Calculated properties

| crystal | case | functional | remark | result |
|---|---|---|---|---|
| amorphous InGaZnO_x (In/Ga/Zn molar ratio 4/1/1) | O atom (bonded to 2 In and 1 Ga; 3.36 Å from the defect) at an O vacancy holding one H (charge -1; as H on metal; the missing O was bonded to 4 In; nearest metals In at 1.8 Å, In at 2.1 Å, In at 2.5 Å, In at 2.5 Å and Ga at 3.4 Å) | LAK on r²SCAN geometries | such values missed their lab check; a learned potential made the glass; it may ionize in a larger cell; metals trap two of the electrons, and in HSE06 such forms are almost never as stable as charge +1 | nuclear quadrupole coupling constant C_Q of ¹⁷O 4.06 MHz |
| amorphous InGaZnO_x (In/Ga/Zn molar ratio 2/3/1) | O atom (bonded to 2 In, 1 Ga and 1 Zn; 3.05 Å from the defect) at interstitial H (charge +1; as a hydroxyl; nearest metals Ga at 2.5 Å, In at 2.7 Å, In at 2.9 Å, Zn at 3.1 Å and Ga at 3.1 Å) | LAK on r²SCAN geometries | such values missed their lab check; a learned potential made the glass | nuclear quadrupole coupling constant C_Q of ¹⁷O 2.98 MHz |
| amorphous InGaZnO_x (In/Ga/Zn molar ratio 1/4/1) | O atom (bonded to 2 Ga and 1 Zn at 1.87 to 1.92 Å), quenched structure 6, no defects | LAK on r²SCAN geometries | such values missed their lab check; a learned potential made the glass | nuclear quadrupole coupling constant C_Q of ¹⁷O 6.09 MHz |
| amorphous InGaO_x (In/Ga = 2/1) | O atom (bonded to 4 In; 3.65 Å from the defect) at an O vacancy (charge 0; the missing O was bonded to 2 In and 2 Ga; nearest metals Ga at 1.6 Å, In at 2.1 Å, Ga at 2.2 Å, In at 2.4 Å and Ga at 3.4 Å) | LAK on r²SCAN geometries | such values missed their lab check; a learned potential made the glass; the structure isn't a minimum in HSE06; the sign means little, as η is near 1 | nuclear quadrupole coupling constant C_Q of ¹⁷O -2.28 MHz |
| amorphous Ga2O3 | O atom (bonded to 3 Ga; 3.26 Å from the defect) at an O vacancy (charge 0; the missing O was bonded to 3 Ga; nearest metals Ga at 1.4 Å, Ga at 1.7 Å, Ga at 2.3 Å, Ga at 3.0 Å and Ga at 3.6 Å) | LAK on r²SCAN geometries | such values missed their lab check; a learned potential made the glass | nuclear quadrupole coupling constant C_Q of ¹⁷O 5.84 MHz |
| amorphous InGaO_x (In/Ga = 1/5) | O atom (bonded to 1 In and 2 Ga; 3.91 Å from the defect) at an O vacancy (charge +2; the missing O was bonded to 3 Ga; nearest metals Ga at 1.4 Å, Ga at 2.2 Å, Ga at 2.4 Å, Ga at 3.4 Å and Ga at 3.5 Å) | LAK on r²SCAN geometries | such values missed their lab check; a learned potential made the glass; the structure isn't a minimum in HSE06; includes a lasting rearrangement of the glass | nuclear quadrupole coupling constant C_Q of ¹⁷O 4.66 MHz |
| amorphous InZnO_x (In/Zn = 5/1) | O atom (bonded to 3 In and 1 Zn; 2.93 Å from the defect) at an O vacancy holding two H (charge +2; as one H on metal and a hydroxyl; the missing O was bonded to 2 In and 1 Zn; nearest metals Zn at 1.8 Å, In at 2.2 Å, In at 2.5 Å, In at 3.4 Å and In at 3.4 Å) | r²SCAN | such values missed their lab check; a learned potential made the glass | nuclear quadrupole coupling constant C_Q of ¹⁷O -1.62 MHz; EFG asymmetry parameter η 0.71 |
| amorphous GaZnO_x (Ga/Zn = 1/2) | O atom (bonded to 4 Zn; 3.36 Å from the defect) at interstitial H (charge -1; as a hydroxyl; nearest metals Zn at 2.2 Å, Zn at 2.4 Å, Zn at 2.4 Å, Zn at 2.4 Å and Zn at 2.7 Å) | LAK on r²SCAN geometries | such values missed their lab check; a learned potential made the glass; metals trap two of the electrons, and in HSE06 such forms are almost never as stable as charge +1; includes a lasting rearrangement of the glass | nuclear quadrupole coupling constant C_Q of ¹⁷O -1.80 MHz |
| amorphous In2O3 | O atom (bonded to 4 In; 2.98 Å from the defect) at an O vacancy (charge 0; the missing O was bonded to 4 In; nearest metals In at 1.9 Å, In at 2.1 Å, In at 2.3 Å, In at 2.8 Å and In at 3.9 Å) | r²SCAN | such values missed their lab check; a learned potential made the glass; the structure isn't a minimum in HSE06; it may ionize in a larger cell | nuclear quadrupole coupling constant C_Q of ¹⁷O 4.97 MHz; EFG asymmetry parameter η 0.51 |
| amorphous InGaO_x (In/Ga = 1/2) | O atom (bonded to 2 In and 2 Ga; 3.91 Å from the defect) at interstitial H (charge -1; as a hydroxyl; nearest metals Ga at 2.4 Å, Ga at 2.5 Å, Ga at 2.7 Å, Ga at 2.8 Å and In at 3.2 Å) | HSE06 on r²SCAN geometries | such values missed their lab check; a learned potential made the glass; it may ionize in a larger cell; metals trap two of the electrons, and in HSE06 such forms are almost never as stable as charge +1 | nuclear quadrupole coupling constant C_Q of ¹⁷O 2.70 MHz |
| amorphous InGaZnO_x (In/Ga/Zn molar ratio 1/2/1) | O atom (bonded to 1 Ga and 2 Zn; 2.93 Å from the defect) at an O vacancy holding two H (charge +2; as one H on metal and a hydroxyl; the missing O was bonded to 1 In, 1 Ga and 1 Zn; nearest metals Zn at 1.9 Å, Ga at 2.1 Å, In at 2.9 Å, Ga at 3.3 Å and Ga at 3.3 Å) | HSE06 on r²SCAN geometries | such values missed their lab check; a learned potential made the glass | nuclear quadrupole coupling constant C_Q of ¹⁷O 5.05 MHz |
| amorphous GaZnO_x (Ga/Zn = 2/1) | O atom (bonded to 2 Ga and 1 Zn; 2.05 Å from the defect) at an O vacancy (charge +2; the missing O was bonded to 2 Ga and 1 Zn; nearest metals Ga at 1.8 Å, Zn at 2.3 Å, Ga at 2.4 Å, Ga at 3.1 Å and Ga at 3.1 Å) | HSE06 on r²SCAN geometries | such values missed their lab check; a learned potential made the glass | nuclear quadrupole coupling constant C_Q of ¹⁷O 5.71 MHz |
| amorphous InGaZnO_x (In/Ga/Zn molar ratio 2/1/2) | O atom (bonded to 2 In, 1 Ga and 1 Zn; to 2 In and 1 Ga without the defect; 2.48 Å from the defect) at an O vacancy holding two H (charge 0; as two H on metals; the missing O was bonded to 1 In, 1 Ga and 1 Zn; nearest metals Ga at 1.7 Å, Zn at 2.1 Å, In at 2.2 Å, Zn at 3.4 Å and Ga at 3.5 Å) | LAK on r²SCAN geometries | such values missed their lab check; a learned potential made the glass | nuclear quadrupole coupling constant C_Q of ¹⁷O 2.79 MHz |
| amorphous In-Zn oxide (In:Zn = 2:1) | O atom (of a hydroxyl; neighbours In at 2.13 Å (which has 6 O), In at 2.16 Å (6 O); H at 0.992 Å; 0.99 Å from the defect) at interstitial H (charge +1; as a hydroxyl; nearest metals In at 2.6 Å, In at 2.7 Å, In at 3.0 Å, In at 3.1 Å and In at 3.1 Å) | LAK on r²SCAN geometries | such values missed their lab check; a learned potential made the glass; includes a lasting rearrangement of the glass; the sign means little, as η is near 1 | nuclear quadrupole coupling constant C_Q of ¹⁷O -5.03 MHz; EFG asymmetry parameter η 0.82 |
| amorphous Ga-Zn oxide (Ga:Zn = 1:1) | O atom (bonded to 1 Ga and 2 Zn; 3.80 Å from the defect) at interstitial H (charge -1; as a hydroxyl; nearest metals Zn at 2.2 Å, Zn at 2.4 Å, Ga at 2.5 Å, Ga at 3.0 Å and Ga at 3.0 Å) | LAK on r²SCAN geometries | such values missed their lab check; a learned potential made the glass; metals trap two of the electrons; includes a lasting rearrangement of the glass | nuclear quadrupole coupling constant C_Q of ¹⁷O 5.14 MHz |
| amorphous GaZnO_x (Ga/Zn = 5/1) | O atom (bonded to 2 Ga and 1 Zn; 2.51 Å from the defect) at an O vacancy (charge +2; the missing O was bonded to 3 Ga; nearest metals Ga at 2.2 Å, Ga at 2.5 Å, Ga at 2.6 Å, Ga at 3.1 Å and Zn at 3.1 Å) | HSE06 on r²SCAN geometries | such values missed their lab check; a learned potential made the glass | nuclear quadrupole coupling constant C_Q of ¹⁷O 6.67 MHz |
| a-InGaZnO4 obtained at a quenching rate of 270 K ps⁻¹ | O atom (bonded to 3 In and 1 Ga; 3.49 Å from the defect) at an O vacancy with one H 3.0 Å away (charge -1; as H on metal; the missing O was bonded to 1 In, 1 Ga and 1 Zn; the metals nearest to the vacant site are Zn at 1.6 Å, In at 2.0 Å, Ga at 2.5 Å, Zn at 3.1 Å and Zn at 3.5 Å) | LAK on r²SCAN geometries | such values missed their lab check; a learned potential made the glass; it may ionize in a larger cell; metals trap two of the electrons, and in HSE06 such forms are almost never as stable as charge +1; includes a lasting rearrangement of the glass | nuclear quadrupole coupling constant C_Q of ¹⁷O 3.12 MHz |
| amorphous InZnO_x (In/Zn = 1/2) | O atom (bonded to 2 In and 2 Zn; to 2 In and 1 Zn without the defect; 3.38 Å from the defect) at an O vacancy (charge +2; the missing O was bonded to 2 In and 2 Zn; nearest metals In at 2.4 Å, In at 2.4 Å, Zn at 2.5 Å, Zn at 2.5 Å and Zn at 2.8 Å) | HSE06 on r²SCAN geometries | such values missed their lab check; a learned potential made the glass; includes a lasting rearrangement of the glass | nuclear quadrupole coupling constant C_Q of ¹⁷O 2.25 MHz |
| amorphous In-Ga-Zn oxide (In:Ga:Zn = 1:3:6) | O atom (bonded to 1 Ga and 2 Zn at 1.83 to 1.93 Å), defect-free, quenched sample 7 | r²SCAN with semicore states | such values missed their lab check; a learned potential made the glass | nuclear quadrupole coupling constant C_Q of ¹⁷O 4.00 MHz |
| amorphous InGaZnO_x (In/Ga/Zn molar ratio 3/1/2) | O atom (bonded to 1 In, 1 Ga and 2 Zn; to 2 In, 1 Ga and 1 Zn without the defect; 3.15 Å from the defect) at interstitial H (charge -1; as a hydroxyl; nearest metals Zn at 2.4 Å, Zn at 2.5 Å, Ga at 2.9 Å, Ga at 3.2 Å and In at 3.3 Å) | HSE06 on r²SCAN geometries | such values missed their lab check; a learned potential made the glass; it may ionize in a larger cell; metals trap two of the electrons, and in HSE06 such forms are almost never as stable as charge +1; includes a lasting rearrangement of the glass | nuclear quadrupole coupling constant C_Q of ¹⁷O -3.48 MHz |
| amorphous InGaO_x (In/Ga = 1/1) | O atom (bonded to 2 In and 1 Ga; to 3 In and 1 Ga without the defect; 3.07 Å from the defect) at an O vacancy (charge +2; the missing O was bonded to 3 In and 1 Ga; nearest metals In at 2.0 Å, In at 2.1 Å, Ga at 2.3 Å, In at 2.5 Å and Ga at 3.3 Å) | HSE06 on r²SCAN geometries | such values missed their lab check; a learned potential made the glass | nuclear quadrupole coupling constant C_Q of ¹⁷O 5.37 MHz |
| amorphous InGaZnO_x (In/Ga/Zn molar ratio 3/1/1) | O atom (bonded to 2 In and 1 Zn; 2.97 Å from the defect) at an O vacancy (charge 0; the missing O was bonded to 3 In and 1 Zn; nearest metals In at 2.0 Å, In at 2.1 Å, Zn at 2.5 Å, In at 2.7 Å and Zn at 2.9 Å) | r²SCAN | such values missed their lab check; a learned potential made the glass; it may ionize in a larger cell | nuclear quadrupole coupling constant C_Q of ¹⁷O 4.54 MHz; EFG asymmetry parameter η 0.74 |
| amorphous InGaZnO_x (In/Ga/Zn molar ratio 10/1/1) | O atom (bonded to 4 In; 3.35 Å from the defect) at interstitial H (charge -1; as H on metal; nearest metals In at 1.7 Å, Zn at 2.2 Å, Ga at 3.0 Å, In at 3.1 Å and In at 3.5 Å) | HSE06 on r²SCAN geometries | such values missed their lab check; a learned potential made the glass; usually not the lowest form at this charge; includes a lasting rearrangement of the glass; the sign means little, as η is near 1 | nuclear quadrupole coupling constant C_Q of ¹⁷O 1.31 MHz |
| amorphous InGaZnO_x (In/Ga/Zn molar ratio 1/1/2) | O atom (bonded to 2 In and 1 Zn; 3.53 Å from the defect) at an O vacancy (charge 0; the missing O was bonded to 1 Ga and 2 Zn; nearest metals Zn at 1.6 Å, Ga at 1.6 Å, Zn at 2.1 Å, Zn at 3.3 Å and Ga at 3.3 Å) | r²SCAN | such values missed their lab check; a learned potential made the glass; includes a lasting rearrangement of the glass | nuclear quadrupole coupling constant C_Q of ¹⁷O 5.47 MHz; EFG asymmetry parameter η 0.47 |
| amorphous Ga-Zn oxide (Ga:Zn = 1:5) | O atom (bonded to 2 Ga and 1 Zn; 3.98 Å from the defect) at interstitial H (charge -1; as H on metal; nearest metals Zn at 1.7 Å, Zn at 1.8 Å, Zn at 2.9 Å, Zn at 3.0 Å and Ga at 3.1 Å) | LAK on r²SCAN geometries | such values missed their lab check; a learned potential made the glass; usually not the lowest form at this charge | nuclear quadrupole coupling constant C_Q of ¹⁷O 4.92 MHz |
| amorphous InGaZnO_x (In/Ga/Zn molar ratio 3/2/1) | O atom (bonded to 1 In, 2 Ga and 1 Zn at 1.89 to 2.14 Å), quenched structure 5, no defects | r²SCAN with semicore states | such values missed their lab check; a learned potential made the glass | nuclear quadrupole coupling constant C_Q of ¹⁷O 2.84 MHz |
| amorphous InZnO_x (In/Zn = 1/3) | O atom (bonded to 1 In and 3 Zn; 3.36 Å from the defect) at interstitial H (charge +1; as a hydroxyl; nearest metals Zn at 2.4 Å, Zn at 2.4 Å, Zn at 2.6 Å, In at 2.6 Å and In at 2.9 Å) | LAK on r²SCAN geometries | such values missed their lab check; a learned potential made the glass | nuclear quadrupole coupling constant C_Q of ¹⁷O -1.33 MHz |
| amorphous InGaZnO_x (In/Ga/Zn molar ratio 2/1/1) | O atom (bonded to 2 In and 1 Ga at 1.81 to 2.17 Å), quenched structure 8, no defects | r²SCAN with semicore states | such values missed their lab check; a learned potential made the glass | nuclear quadrupole coupling constant C_Q of ¹⁷O 4.64 MHz |
| amorphous In-Zn oxide (In:Zn = 1:1) | O atom (bonded to 2 In and 2 Zn; 3.39 Å from the defect) at an O vacancy with one H 3.6 Å away (charge -1; as H on metal; the missing O was bonded to 1 In and 3 Zn; the metals nearest to the vacant site are In at 2.0 Å, Zn at 2.1 Å, In at 2.4 Å, In at 2.6 Å and Zn at 3.1 Å) | HSE06 on r²SCAN geometries | such values missed their lab check; a learned potential made the glass; it may ionize in a larger cell; metals trap two of the electrons, and in HSE06 such forms are almost never as stable as charge +1 | nuclear quadrupole coupling constant C_Q of ¹⁷O -3.85 MHz |
| amorphous InGaZnO_x (In/Ga/Zn molar ratio 5/1/6) | O atom (bonded to 3 In and 1 Ga; 2.83 Å from the defect) at interstitial H (charge -1; as H on metal; nearest metals In at 1.8 Å, In at 1.9 Å, In at 2.8 Å, Ga at 3.1 Å and In at 3.5 Å) | HSE06 on r²SCAN geometries | such values missed their lab check; a learned potential made the glass; usually not the lowest form at this charge; includes a lasting rearrangement of the glass | nuclear quadrupole coupling constant C_Q of ¹⁷O -1.66 MHz |
| amorphous InGaO_x (In/Ga = 3/1) | O atom (bonded to 2 In and 1 Ga; to 2 In and 2 Ga without the defect; 3.22 Å from the defect) at an O vacancy (charge +2; the missing O was bonded to 3 In; nearest metals In at 2.2 Å, In at 2.3 Å, In at 2.4 Å, Ga at 3.6 Å and Ga at 3.8 Å) | HSE06 on r²SCAN geometries | such values missed their lab check; a learned potential made the glass; includes a lasting rearrangement of the glass | nuclear quadrupole coupling constant C_Q of ¹⁷O 4.94 MHz |
| amorphous In-Ga-Zn oxide (In:Ga:Zn = 1:3:2) | O atom (bonded to 1 In, 2 Ga and 1 Zn; 3.57 Å from the defect) at an O vacancy with one H 2.5 Å away (charge -1; as H on metal; the missing O was bonded to 2 In, 1 Ga and 1 Zn; the metals nearest to the vacant site are In at 1.8 Å, In at 1.9 Å, Ga at 2.3 Å, Zn at 2.5 Å and Zn at 3.7 Å) | LAK on r²SCAN geometries | such values missed their lab check; a learned potential made the glass; metals trap two of the electrons, and in HSE06 such forms are almost never as stable as charge +1; the sign means little, as η is near 1 | nuclear quadrupole coupling constant C_Q of ¹⁷O 2.09 MHz |